## cubic Y2O3, O vacancy paired with substitutional Zr on the Y site, charge -1, on the Y site with 6 O at 2.25 to 2.33 Å, atom: O with 3 Y at 2.25 to 2.28 Å and 1 Zr at 2.39 Å, 2.4 Å from the defect
r²SCAN results
remark: the ground state's spin is unsure; the vacancy's electrons may be shared out unevenly
Bader charge of O (ground state): -1.48 e
change in the Bader charge of O (from the perfect crystal): -0.01 e

## cubic SrTiO3 (Pm-3m) with Ce on 3.7% of the Ti sites (6.2×10²⁰ cm⁻³), periodic array of neutral dopants, at the undoped r2SCAN lattice, no spin-orbit coupling
TASK on r²SCAN geometries results
remark: not checked against measurements; forms that distort the whole host were lower
mean energy of the Ce f level in the conduction band (above the valence band edge): 3.68 eV
bottom of the Ce f level in the conduction band (above the valence band edge): 3.25 eV
top of the Ce f level in the conduction band (above the valence band edge): 4.29 eV
filling of the Ce f level in the conduction band: 0.0 %
share on Ce of the Ce f level in the conduction band: 61 %